DFT results

crystal	space group	case	functional	E<sub>f</sub> [eV/atom]	experimental value
corundum-type Ti2O3	R-3c	no spin	r2SCAN+U	-3.09	Ti2O3 (trigonal, R-3c): formation enthalpy = -1521 kJ/mol (298 K)
hafnon (hafnium silicate)	-	-	DFT (PBEsol)	-3.25	formation enthalpy = -2050.6 kJ/mol (hafnon (zircon structure), 298 K, drop solution calorimetry)
CrNa<sub>2</sub>Cl<sub>4</sub>	#14	-	r2SCAN+rVV10	-1.84	-
VBr<sub>3</sub> (vanadium(III) bromide)	#15	-	r2SCAN+U+rVV10	-1.02	VBr3 (R-3): formation enthalpy = -107 kcal/mol (298 K)
CeNaCs<sub>2</sub>F<sub>6</sub> elpasolite	-	-	HSE06 hybrid DFT	-3.42	-
Yb<sub>8</sub>Li<sub>2</sub>O<sub>9</sub>	#162	-	r2SCAN meta-GGA	-2.90	-
Ga<sub>3</sub>P<sub>4</sub>H<sub>3</sub>	#160	-	r2SCAN meta-GGA	-0.26	-
CaHBr	P4/nmm	-	r2SCAN+rVV10	-1.55	-